Computed values

Task: estimate the r2SCAN result for Al4 As3 Ga6 N1 P6 [C2].
Answer: crystallographic density Dx 3.985 g/cc, ⟨dNN⟩ 2.277 Å, cell parameter a 5.428 Å, cell length b 26.90 Å, unit-cell parameter c 5.426 Å and interaxial angle β in the conventional cell 90.09 deg